First-principles data

crystal; case; method; remark; result
aqueous oxidation of the Ge-Ge bond of Ge(OGeH3)2(GeH3)-GeH3 (a cluster model of germanium under its native oxide) by peracetic acid; stepwise oxidative pathway, 1 M etchant, 3 added explicit waters; ωB97M-V/C-PCM//B3LYP-D4; "this method missed its lab check; probably too high, as this functional overestimates saddles with a long O-O bond"; ΔG_rel(TS2) vs. separated reactants, 2 Ge-O bonds made, Ge-Ge and O-O broken, 25 °C 98.8 kJ/mol
HF/H₃PO₄ etching of the Si–O bond of Si(OH)₂–O in the cyclic cluster Si(OH)₂O(SiH₂O) modelling strained SiO₂, in aqueous solution; 3 additional explicit water molecules, 1 M preassociated etchant, associative pathway; ωB97M-V/C-PCM//B3LYP-D4; "this method missed its lab check; in ωB97M-V/SMD it lies below a neighboring minimum, so is no barrier from that side"; ΔG(separated reactants → TS2) for Si–O bond cleavage with transfer of hydrogen at 25 °C -19.3 kJ/mol
SiF₃-N(SiH₃)₂ + H₃O⁺ acid hydrolysis reaction in water (Si–N cleavage, silicon nitride cluster model); plus 6 explicit H2O, etchant conc. 1 M, proceeding associatively; ωB97M-V/C-PCM//B3LYP-D4; "this method missed its lab check; in ωB97M-V/SMD it lies below a neighboring minimum, so is no barrier from that side; probably too high, as the hydronium must stay beside the bond"; G_rel of the 2nd TS (H transfer, 25 °C, reference: reactants at infinite separation) 44.7 kJ/mol
Si-O bond hydrolysis in Si(OH)₃-OPO(OH)₂ (cluster model of phosphosilicate glass) in water with NH₃ assistance; plus 3 explicit H2O, etchant conc. 1 M, proceeding associatively; PBE0-D3(BJ)/SMD//B3LYP-D4; "this method missed its lab check; in ωB97M-V/SMD it lies below a neighboring minimum, so is no barrier from that side"; ΔG‡(TS2) with respect to the separated reactants for Si–O bond scission at 25 °C -19.6 kJ/mol
Ti–N bond cleavage in Ti(OH)₃-NHTi(OH)₃ (a cluster model of an oxidized titanium nitride surface) by HF in aqueous solution; 3 additional explicit waters, etchant concentration 1 mol/L, via initial coordination of the entering group to the metal; ωB97M-V/C-PCM//B3LYP-D4; "this method missed its lab check; no saddle was found, so a constrained structure stands in for it; includes the metal's uptake of water; the metal may hold too few waters; forms with a further bridge, which can be much lower, were left out"; ΔG‡(TS2) with respect to the separated reactants for Ti–N bond scission at 25 °C -57.7 kJ/mol
aqueous Ti(OH)₃-OTi(OH)₃ + HBr reaction (Ti–O cleavage, TiO₂ cluster model); 1 M pre-complexed etchant, +3 explicit H2O, new metal-ligand bond forms first; ωB97M-V/C-PCM//B3LYP-D4; "this method missed its lab check; no saddle was found, so a constrained structure stands in for it; includes the metal's uptake of water; the metal may hold too few waters; forms with a further bridge, which can be much lower, were left out"; ΔG‡(TS2) with respect to the separated reactants for Ti–O bond scission at 25 °C 13.2 kJ/mol
reaction of the OH⁻ anion with Ge(SiH₃)₂F–SiH₃ (model compound for SiGe) that cleaves the Ge–Si linkage in water; plus 3 explicit H2O, etchant conc. 1 M, proceeding associatively; ωB97M-V/SMD//B3LYP-D4; "this method missed its lab check; no saddle was found, so a constrained structure stands in for it"; ΔG‡(TS2) with respect to the separated reactants for Ge–Si bond scission at 25 °C 85.5 kJ/mol
aqueous cleavage of the Ge-Ge bond of Ge(OGeH3)2(GeH3)-GeH3 (a cluster model of germanium under its native oxide) by F⁻; with 3 extra water molecules treated explicitly, 1 mol L⁻¹ etchant, direct pathway involving no adduct; PBE0-D3(BJ)/SMD//B3LYP-D4; "this method missed its lab check; no saddle was found, so a constrained structure stands in for it; in ωB97M-V/SMD it lies below a neighboring minimum, so is no barrier from that side"; relative free energy of TS2 at 25 °C (Ge-O bond formation, separated reactants taken as zero) 118.2 kJ/mol
aqueous-phase hydrolysis of the Ga-As linkage by water in the Ga(OH)₂(H₂O)-AsH₂ cluster representing GaAs; hydrolysis, 1 extra explicit water, pure water; r²SCAN-D4/SMD//B3LYP-D4; "this method missed its lab check; includes the metal's uptake of water; the metal may hold too few waters"; ΔG‡_TS2 vs. infinitely separated reactants, Ga-O formation with Ga-As scission, 25 °C 40.1 kJ/mol
the aqueous cleavage of the Si-N bond of Si(NH2)2F-NHSiH3 (a cluster model of silicon nitride) by HF2⁻; 6 further explicit waters, etchant at 1 mol/L, associative path; ωB97M-V/SMD//B3LYP-D4; this method missed its lab check; "relative free energy of TS2 at 25 °C (Si-O bond formation, separated reactants taken as zero) 17.1 kJ/mol; second-intermediate free energy referenced to the free reactants (adduct, 25 °C) 12.3 kJ/mol; ΔG(separated reactants → TS3) at 25 °C with 2 H transfers in TS3 18.1 kJ/mol"
wet-etch step in which HF in water breaks the Si–Si bond of the SiH₃-SiH₃ model of silicon; plus 4 explicit H2O, etchant conc. 1 M, proceeding associatively; r²SCAN-D4/SMD//B3LYP-D4; "this method missed its lab check; a structure keeps a stray imaginary mode"; G_TS2 − ΣG(isolated reactants) at 25 °C (cleavage of the Si–Si bond and transfer of H) 97.7 kJ/mol
aqueous Si(OH)₃-OSiH₃ + H₃PO₄ reaction (Si–O cleavage, SiO₂ cluster model); plus 6 explicit H2O, etchant conc. 1 M, proceeding associatively; ωB97M-V/C-PCM//B3LYP-D4; "this method missed its lab check; in ωB97M-V/SMD it lies below a neighboring minimum, so is no barrier from that side"; G_rel of the 2nd TS (H transfer, 25 °C, reference: reactants at infinite separation) 66.9 kJ/mol
scission of the silicon–oxygen bond of Si(OH)₃-OC(O)CH₃, a cluster model of deposited SiO₂, by H₃PO₄ in water; plus 3 explicit H2O, etchant conc. 1 M, proceeding associatively; ωB97M-V/C-PCM//B3LYP-D4; "this method missed its lab check; in ωB97M-V/SMD it lies below a neighboring minimum, so is no barrier from that side"; ΔG‡ of TS2 (Si–O scission with 2 H transfers, 25 °C) measured from the separated reactants 17.1 kJ/mol
aqueous scission of the indium–nitrogen bond in In(OH)F(H₂O)-NHIn(OH)₂(H₂O) (a molecular model for InN) by HF in the presence of H₃O⁺; 1 M pre-complexed etchant, +3 explicit H2O, new metal-ligand bond forms first; PBE0-D3(BJ)/SMD//B3LYP-D4; "this method missed its lab check; includes the metal's uptake of water; the metal may hold too few waters; forms with a further bridge, which can be much lower, were left out"; "Gibbs energy of the second transition state relative to the separated reactants (In-O forms, In-N breaks and H transfer, 25 °C) -20.5 kJ/mol; Gibbs free energy of the product complex relative to the separated reactants at 25 °C -124.4 kJ/mol"
aqueous-phase scission of the Si-N linkage of the cluster Si(OH)₂F-NHSiH₃ (model for Si3N4) by HO₂⁻, keeping the anion's O-O bond unbroken; plus 3 explicit H2O, etchant conc. 1 M, proceeding associatively; ωB97M-V/C-PCM//B3LYP-D4; "this method missed its lab check; in ωB97M-V/SMD it lies below a neighboring minimum, so is no barrier from that side"; G_rel of the 2nd TS (H transfer, 25 °C, reference: reactants at infinite separation) 4.7 kJ/mol
acid hydrolysis of the In–As bond in the InAs cluster model In(OH)₂(H₂O)-AsH₂ by aqueous H₃O⁺; 1 extra explicit H2O, 1 M etchant, hydrolysis; r²SCAN-D4/SMD//B3LYP-D4; "this method missed its lab check; in ωB97M-V/SMD it lies below a neighboring minimum, so is no barrier from that side; includes the metal's uptake of water; the metal may hold too few waters; with so few waters the separated reactants lie too high, so the etchant seems too reactive"; ΔG‡(TS2) with respect to the separated reactants for In–As bond scission at 25 °C 11.4 kJ/mol